First-principles data

| Formula | Symmetry | System | Functional | Remark | Ideal compressive strength (first peak of the true stress) [GPa] | Engineering compressive strain at the peak stress [%] |
|---|---|---|---|---|---|---|
| ZrN (zirconium nitride) | Fm3̄m, cubic | [100] compression with full transverse and shear relaxation | RPBE | not checked against measurements; in r2SCAN an instability sets in before the peak | 313.9 | 22.8 |